Calculated properties

- Ni(111) + 6.4 Cl/nm² (adsorbed on the bare surface), cell area 0.62 nm²: r²SCAN+rVV10 (remark: from a provisional projection) mean ICOHP of the intact back bonds to Ni before the modification (surface Ni bonded to 1 Cl of the added atoms) -1.09 eV, mean ICOHP of the intact back bonds to Ni after the modification (surface Ni bonded to 1 Cl of the added atoms) -1.02 eV
- Pd2Al3 (P-3m1), off-center Cl on Al's site, the 2d Al site: DFT (r2SCAN) (remark: not checked against measurements) formation energy relative to that of Cl's most stable site (extreme Pd-rich limit, where a native defect costs no energy) 0.51 eV, formation energy relative to that of Cl's most stable site (extreme Al-rich limit, where a native defect costs no energy) 2.18 eV, formation energy relative to that of Cl's most stable site (chemical potentials midway between their two extremes) 1.30 eV